1. spinel CuZr2S4: r²SCAN electrons per atom (filled shells, Cu 3d) 9.7, band centre from the Fermi level (filled shells, Cu 3d) -2.71 eV, electrons per atom (filled shells, Zr 4d) 2.7, electrons per atom (filled shells, S 3p) 4.7, band centre from the Fermi level (filled shells, S 3p) -4.43 eV